Computed values

Calculations on a top Zr atom (originally bonded to 6 F; already out on the surface, 6.4 Å from its lattice site) carrying 4 Cl (the surface has 4 F fewer) on m-ZrO2(-111) fluorinated to 18.0 F per nm² (restructured surface, 1.33 nm² supercell) with r2SCAN+rVV10 (remark: a state may be metastable; the surface has many rebuilt forms, and lower ones may exist; the surface is metastable, as it has a lower form) yield a QTAIM charge of the Zr atom of 2.50 e, a total net charge on the ligands (Bader) of -2.39 e, a distance the Zr atom is displaced outwards of 0.15 Å, a shortest Zr–surface bond length of 2.20 Å and a number of unbroken bonds between the Zr atom and the surface of 2.